Calculated properties

According to PBEsol + non-self-consistent spin-orbit coupling on rescaled r2SCAN geometries, a freestanding NW (wire axis ∥ [110], D = 0.77 nm) of AuAl₂ [Fm3̄m] (11 atoms per repeat, as Al7Au4, 300 K, current along the wire) (remark: not checked against measurements) has a ballistic conductance of 4.49 G₀, a ballistic Landauer conductance per cross-sectional area G/A of 0.745 ×10¹⁵ S/m², a conductance per unit cross section relative to bulk in the ballistic limit of 1.12 and a conductivity relative to bulk at the same constant relaxation time of 0.934. According to PBEsol on rescaled r2SCAN geometries, a freestanding NW (wire axis ∥ [21̄1̄0], D = 1.2 nm) of Pd₂Al₃ [P3̄m1] (30 atoms per repeat, as Al18Pd12, 300 K, current along the wire) (remark: not checked against measurements) has a ballistic conductance of 6.43 G₀, a ballistic Landauer conductance per cross-sectional area G/A of 0.443 ×10¹⁵ S/m², a conductance per unit cross section relative to bulk in the ballistic limit of 0.794 and a conductivity relative to bulk at the same constant relaxation time of 0.490. At the PBEsol + non-self-consistent spin-orbit coupling on rescaled r2SCAN geometries level, a freestanding NW (wire axis ∥ [110], D = 0.8 nm) of Pt₂Si [I4/mmm] (18 atoms per repeat, as Pt12Si6, 300 K, current along the wire) (remark: not checked against measurements) shows a ballistic Landauer conductance at μ − E_F = -0.2 eV of 2.63 G₀, a ballistic Landauer conductance at μ − E_F = -0.1 eV of 1.93 G₀, a ballistic Landauer conductance at μ − E_F = +0.1 eV of 1.76 G₀ and a ballistic Landauer conductance at μ − E_F = +0.2 eV of 2.47 G₀. At the RPBE on rescaled r2SCAN geometries level, a freestanding NW (wire axis ∥ [21̄1̄0], D = 1.06 nm) of Cu₂Al₃ [P3̄m1] (25 atoms per repeat, as Al15Cu10, 300 K, current along the wire) (remark: not checked against measurements; run without spin, though it may be magnetic) shows a ballistic conductance of 7.10 G₀, a ballistic Landauer conductance per cross-sectional area G/A of 0.598 ×10¹⁵ S/m², a conductance per unit cross section relative to bulk in the ballistic limit of 0.983 and a conductivity relative to bulk at the same constant relaxation time of 0.826. According to PBEsol on rescaled r2SCAN geometries, a freestanding NW (wire axis ∥ [111], D = 0.93 nm) of Al₃Sc [Pm3̄m] (28 atoms per repeat, as Al21Sc7, 300 K, current along the wire) (remark: not checked against measurements; run without spin, though it may be magnetic) has a ballistic Landauer conductance at μ − E_F = -0.1 eV of 1.52 G₀. According to r2SCAN meta-GGA, a freestanding NW (wire axis ∥ [001], D = 1.51 nm) of TiSi₂ [Cmcm] (45 atoms per repeat, as Ti15Si30, 300 K, current along the wire) (remark: not checked against measurements; magnetic here, unlike the bulk, perhaps spuriously) has a ballistic Landauer conductance at μ − E_F = -0.2 eV of 7.34 G₀, a ballistic Landauer conductance at μ − E_F = -0.1 eV of 7.22 G₀, a ballistic Landauer conductance at μ − E_F = +0.1 eV of 6.59 G₀ and a ballistic Landauer conductance at μ − E_F = +0.2 eV of 9.05 G₀. At the r2SCAN meta-GGA level, a freestanding NW (wire axis ∥ [0001], D = 0.95 nm) of VSi₂ [P6₂22] (36 atoms per repeat, as V12Si24, 300 K, current along the wire) (remark: not checked against measurements; magnetic here, unlike the bulk, perhaps spuriously) shows a ballistic conductance of 1.20 G₀, a ballistic Landauer conductance per cross-sectional area G/A of 0.130 ×10¹⁵ S/m², a conductance per unit cross section relative to bulk in the ballistic limit of 0.323, a conductivity relative to bulk at the same constant relaxation time of 0.153 and a majority-spin fraction of the ballistic conductance of 50 %. At the r2SCAN meta-GGA level, a freestanding NW (wire axis ∥ [21̄1̄0], D = 1.56 nm) of TaN [P6̄m2] (52 atoms per repeat, as Ta26N26, 300 K, current along the wire) (remark: not checked against measurements; magnetic here, unlike the bulk, perhaps spuriously; another spin state competes) shows a ballistic conductance of 9.76 G₀, a ballistic Landauer conductance per cross-sectional area G/A of 0.396 ×10¹⁵ S/m², a conductance per unit cross section relative to bulk in the ballistic limit of 11.1, a conductivity relative to bulk at the same constant relaxation time of 11.2 and a majority-spin fraction of the ballistic conductance of 51 %. At the DFT (PBEsol) level, a freestanding NW (wire axis ∥ [110], D = 0.87 nm) of Ni [Fm3̄m] (14 atoms per repeat, 300 K, current along the wire) (remark: not checked against measurements) shows a ballistic Landauer conductance at μ − E_F = -0.2 eV of 12.2 G₀, a ballistic Landauer conductance at μ − E_F = -0.1 eV of 12.5 G₀, a ballistic Landauer conductance at μ − E_F = +0.1 eV of 12.1 G₀ and a ballistic Landauer conductance at μ − E_F = +0.2 eV of 11.3 G₀. According to RPBE on rescaled r2SCAN geometries, a freestanding NW (wire axis ∥ [100], D = 0.58 nm) of HfSi₂ [Cmcm] (6 atoms per repeat, as Hf2Si4, 300 K, current along the wire) (remark: not checked against measurements) has a ballistic Landauer conductance at μ − E_F = -0.2 eV of 4.09 G₀, a ballistic Landauer conductance at μ − E_F = -0.1 eV of 3.53 G₀, a ballistic Landauer conductance at μ − E_F = +0.1 eV of 3.03 G₀ and a ballistic Landauer conductance at μ − E_F = +0.2 eV of 2.39 G₀.